Calculated properties

crystal & symmetry & functional & result & experiment \\
\hline
PbNaCs4NS3 & #1 & r2SCAN meta-GGA & ΔHf -0.99 eV/atom & - \\
τ-MnAl & P4/mmm & r2SCAN meta-GGA & theoretical density 4.90 g/cm^3; signed distance to the hull of all other phases (positive above) -66 meV atom⁻¹; cohesion energy 3.73 eV/atom; Fermi-level density of states 0.36 per eV per atom & MnAl (τ (L1_0), P4/mmm): density = 5.2 g/cm³ \\
YMoSe3 & R32 & r2SCAN+rVV10 & theoretical density 5.63 g/cm^3; signed distance to the hull of all other phases (positive above) 238 meV atom⁻¹; cohesion energy 4.89 eV/atom & - \\
Mn3Sb2 & P42/mcm & r2SCAN meta-GGA & average volume per atom 25.0 A^3/atom & - \\